First-principles data

ordered Ca$_{0.5}$Sr$_{0.5}$TiO$_3$ (P4mm), biaxially strained by -1.5% in the (001) plane by DFT-PBE (remark: doubtful) -> orientationally averaged effective hole mass (harmonic average) 1.520 m₀
In$_2$Pd$_2$AuNi (P3m1), at the lattice parameters of NiAuCu$_2$In$_2$ by WC -> density of states N(E) averaged over approximately E$_F$ ± 0.2 eV 0.410 states/eV per atom
stannite-type SnFeCu$_2$Se$_4$, ε$_{biax}$ = +1.5% in the (001) plane, all other strains zero by DFT-r2SCAN -> magnetization M 0.00 μB per atom
AlHf$_2$Be$_2$Sb (P$\bar{6}$m2), biaxially strained by +1.6% in the (0001) plane by rVV10 -> density of states N(E) averaged over approximately E$_F$ ± 0.2 eV 0.196 states/eV per atom
HgZn5STe5 (P3m1) by DFT (LDA) -> mean atomic volume 26.5 Å3/atom
Sn$_4$Cu$_4$PdAu$_3$ (Amm2), -2.25% strain applied along the [100] axis by DFT-PBEsol -> density of states N(E) averaged over approximately E$_F$ ± 0.4 eV 0.296 states/eV per atom, uniaxial stress (tension positive) -3.275 GPa
TaNbO5 (Pmn21), +0.75% biaxial strain in the (010) plane by PET-MAD-S 1.6+D3(BJ) (machine-learned potential) -> mean atomic volume 14.0 Å3/atom
ordered Ta$_{1.5}$Nb$_{0.5}$O$_5$ (Pmm2) by GLLB-SC -> computed band-gap energy 3.95 eV